DFT results

formula & symmetry & theory & surface energy [J/m²] \\
\hline
Rh$_2$WO$_6$(210) & P4$_2$/mnm & r2SCAN+rVV10 & 1.9 \\